First-principles data

TaSn2SSe5 [Cm], sheet, 1 layer by HSE06+D3(BJ) (remark: doubtful: it includes the strain energy of another functional's geometry) -> formation energy per atom -0.4 eV/atom
Sr2RuH6 [Fm-3m] by rVV10 (remark: doubtful: it includes the strain energy of another functional's geometry) -> formation energy per atom -0.6 eV/atom
Ag2SnTe3 [Cmc21] by r²SCAN+SOC (remark: doubtful: it includes the strain energy of another functional's geometry) -> formation energy per atom -0.1 eV/atom
Fe₈Zn [#139] by HSE06 (remark: doubtful: it includes the strain energy of another functional's geometry) -> formation energy per atom 0.0 eV/atom
Zr₆Al₂GaN₃ [#12] by r2SCAN -> formation energy per atom -1.2 eV/atom
Sc₂FePt [#123] by PET-OMat-S (machine-learned potential) -> formation energy per atom -0.7 eV/atom
RuI₃ [#148], two-dimensional crystal, number of layers: 1 by TM (remark: doubtful: it includes the strain energy of another functional's geometry) -> formation energy per atom -0.3 eV/atom
NbPtPd₄ [#65] by PBEsol -> formation energy per atom -0.4 eV/atom
CaMgV₄O₁₀ [#38] by HSE06 -> formation energy per atom -2.8 eV/atom
SiGeC₄N₈ [#215] by MACE-MPA-0 (machine-learned potential) -> formation energy per atom -0.1 eV/atom
HfTiSSe3 [Pm], sheet, 1 layer by LDA (remark: doubtful: it includes the strain energy of another functional's geometry) -> formation energy per atom -1.2 eV/atom
BaCa₂Zn₁₁ [#71] by vdW-DF-cx -> formation energy per atom -0.2 eV/atom
HfTiSnS₆ [#8], two-dimensional crystal, number of layers: 1 by rVV10 -> formation energy per atom -1.1 eV/atom
HfZr₂TiO₈ [#21] by r2SCAN -> formation energy per atom -3.7 eV/atom
MgCd₂Se₃ [#9] by r²SCAN+rVV10 (remark: doubtful: it includes the strain energy of another functional's geometry) -> formation energy per atom -1.0 eV/atom
Co2PtNi8 [C2/m] by PBEsol -> formation energy per atom 0.0 eV/atom
In2Ga2S5Se [C2] by r2SCAN -> formation energy per atom -0.7 eV/atom
HfZr₃N₄ [#123] by r2SCAN -> formation energy per atom -1.9 eV/atom
PbZn₃SSe₃ [#25] by r2SCAN -> formation energy per atom -0.7 eV/atom
InSbSnS [#160] by HSE06 (remark: doubtful: it includes the strain energy of another functional's geometry) -> formation energy per atom -0.2 eV/atom
TiTa [#129] by r²SCAN+rVV10 (remark: doubtful: it includes the strain energy of another functional's geometry) -> formation energy per atom 0.1 eV/atom
ZrTiTe₂Se₂ [#10] by MACE-MPA-0 (machine-learned potential) (remark: doubtful: it includes the strain energy of another functional's geometry) -> formation energy per atom -1.0 eV/atom
CaY₃In₈ [#160] by BLYP (remark: doubtful: it includes the strain energy of another functional's geometry) -> formation energy per atom -0.2 eV/atom
RbSrSb [#129] by LDA (remark: doubtful: it includes the strain energy of another functional's geometry) -> formation energy per atom -0.8 eV/atom